[linear response in r2SCAN] MoNb2Se (#129), spin-orbit: if heavy: EPC constant λ (r2SCAN, SOC-corrected where applicable) = 0.84
[linear response in r2SCAN] InMoN2 (P3m1), spin-orbit: if heavy: EPC constant λ (r2SCAN, SOC-corrected where applicable) = 0.63
[linear response in r2SCAN] ZnNb2Zr2 (#139), spin-orbit: if heavy: EPC constant λ (r2SCAN, SOC-corrected where applicable) = 0.97
[linear response in r2SCAN] Sc6Zr2HC6O (#225), spin-orbit: if heavy: EPC constant λ (r2SCAN, SOC-corrected where applicable) = 0.23
[linear response in r2SCAN] CdCa3O (#221), spin-orbit: if heavy: EPC constant λ (r2SCAN, SOC-corrected where applicable) = 0.27
[linear response in r2SCAN] ZnSc3O (#221), spin-orbit: if heavy: EPC constant λ (r2SCAN, SOC-corrected where applicable) = 0.20
[linear response in r2SCAN] Tc2MoSi (#123), spin-orbit: if heavy: EPC constant λ (r2SCAN, SOC-corrected where applicable) = 0.47
[linear response in r2SCAN] Nb2NaCS2 (#194), spin-orbit: if heavy: EPC constant λ (r2SCAN, SOC-corrected where applicable) = 0.60
[linear response in r2SCAN] Zr3ScN3 (#8), spin-orbit: if heavy: EPC constant λ (r2SCAN, SOC-corrected where applicable) = 0.33
[linear response in r2SCAN] Zr2TiN (Immm): EPC constant λ (r2SCAN, SOC-corrected where applicable) = 0.36
[linear response in r2SCAN] ZnTi6Mg2 (#139), spin-orbit: if heavy: EPC constant λ (r2SCAN, SOC-corrected where applicable) = 0.61